Computed values

## SrPb2B3P3O15 (space group C2)
TM results
remark: doubtful
hole mass (harmonic mean over directions): 2.050 m_e

## Tl2InBiBr6 (space group R3, No. 146), neutral bromine self-interstitial (Br_i), 30-atom supercell, elemental reference states
r2SCAN results
remark: doubtful: it includes the strain energy of another functional's geometry
defect formation energy: -0.70 eV

## W2Pt2AgAu (space group Imma, No. 74)
PBEsol results
volume: 15.8 Å³ per atom

## Y2Pt3CuGe4 (space group C222, No. 21), substitutional nickel on the platinum site (Ni_Pt) (4-fold site), site fraction 1/9
HSE06 results
density of states within about 0.4 eV of the Fermi level: 0.329 states/eV per atom